Simulation summary

Formula	Case	Functional	Remark	Result
one Cr adatom on free-standing monolayer 1H-MoS2 with two S vacancies, one per face at the closest possible separation, under 6% biaxial tensile strain	where it lands	r2SCAN+rVV10	this method missed its lab check	absolute out-of-plane displacement from the sheet mid-plane 1.41 Å
one Mg atom on a free-standing 1H-WSe2 monolayer with an Se tetravacancy, two adjacent sites vacant in both the top and bottom faces	at the transition state for passing through	r2SCAN+rVV10	-	absolute out-of-plane displacement from the sheet mid-plane 3.62 Å; q_Bader(Mg) 0.96 e; μ_Mg (Hirshfeld) 0.73 μB; net spin magnetization 0.0 μB; minimum Mg–Se distance 2.60 Å; deformation energy of the sheet 0.56 eV
one In atom on free-standing pristine monolayer MoS2 in the 1H phase, under 6% biaxial tension	where it lands	r2SCAN+rVV10	this method missed its lab check	absolute out-of-plane displacement from the sheet mid-plane 3.60 Å
one Ir atom on free-standing monolayer h-BN with a four-atom hole (one N and its three neighbours) whose 6 rim atoms each carry one H	at the transition state for passing through	r2SCAN+rVV10	-	absolute out-of-plane displacement from the sheet mid-plane 1.39 Å; q_Bader(Ir) -0.06 e
isolated Ne atom on free-standing pristine single-layer 1H-MoTe2	in its well within the opening	r2SCAN+rVV10	-	distance from the centre plane of the sheet 0.00 Å; q_Bader(Ne) -0.15 e; minimum Ne(guest)–Mo(sheet) distance 2.26 Å; pore widening, taken as the average in-plane shift of the nearest atoms away from the guest 0.27 Å; largest sheet-atom displacement 0.28 Å; total magnetic moment μ_tot (spin contribution) 0.00 μB
one Ti atom on free-standing pristine monolayer WSe2 in the 1H phase, under 2% biaxial tension	at its deepest site	r2SCAN+rVV10	at its deepest site the atom has taken the place of one W, which it pushed off	absolute out-of-plane displacement from the sheet mid-plane 0.00 Å; q_Bader(Ti) 1.41 e; μ_Ti (Hirshfeld) 0.00 μB; net spin magnetization 0.0 μB; minimum Ti–Se distance 2.41 Å; minimum Ti–W distance 2.44 Å